Computed values

Formula, Space group, Case, Theory, Remark, Result
AsO₄PbRb, Pnma, -, hybrid DFT (HSE06), -, calculated band gap 4.93 eV
GdInO3, P63cm, -, DFT (r2SCAN), the magnetic order is undecided, largest atomic magnetic moment 6.87 μB; magnetisation μ0M 0.38 T; energy by which FM order is favored over the best competing order -3 meV per magnetic atom
γ-TiCu, P4/nmm, -, linear response in r2SCAN, -, EPC constant λ 0.31
AlSi₂Y₆, Immm, -, "r2SCAN, harmonic", -, ω_max (r2SCAN) 410 cm^-1; lowest phonon frequency at cell-doubling wave vectors from r2SCAN (negative values denote imaginary modes) 43 cm^-1; r2SCAN ratio of the top to the bottom of the first phonon gap (1 if gapless) 1.08; volumetric heat capacity at 298 K in the harmonic approximation (r2SCAN) 1.495 MJ/(m³·K)
Y2AuSi3, Fddd, -, DFT (r2SCAN), -, average volume per atom 19.8 Å3/atom
CuLuS₂, P3m1, -, DFT (r2SCAN), -, ion-clamped dielectric constant (r²SCAN) 7.61
Cd₂SeTe, P-4m2, "temperature: 300, bands: hse06, carriers: electrons, doping: 19", r2SCAN's bands fitted to HSE06's (with spin-orbit coupling), -, band gap used in the calculation (HSE06 with spin-orbit coupling) 1.11 eV
MoO₆Sr₃, R-3, -, DFT (r2SCAN), -, average volume per atom 15.9 Å3/atom
Ge₂O₇Y₂, P2₁/c, -, DFT (r2SCAN), -, high-frequency relative permittivity 3.31; frequency of the softest optical mode at the Brillouin-zone center -44 cm^-1; maximum phonon frequency ω_max at Γ (with NAC) 1009 cm^-1
Ti6IrAu, Pm-3, (111) surface, DFT (r2SCAN), -, surface energy per unit area 2.10 J/m²
LiN₅Ti₄, I4/m, -, DFT (r2SCAN), -, bulk modulus B 263 GPa
AgBaP, P6₃/mmc, -, "AMSET without the carriers' screening of phonons (r2SCAN's bands fitted to HSE06's, with spin-orbit coupling)", -, "μn at 600 K from AMSET 20 cm²/(V s); n-type PF_max at 600 K calculated with AMSET 16.2 μW/(cm K²); Seebeck coefficient calculated with AMSET at 600 K and an electron concentration of 10¹⁹ cm⁻³ -405 μV/K; maximum figure of merit zT under electron doping at 600 K using an assumed lattice thermal conductivity 0.59; μe (AMSET, 600 K, second-best axis) 25 cm²/(V s); Fröhlich scattering rate for electrons in the pristine material at 600 K 147.2 per ps"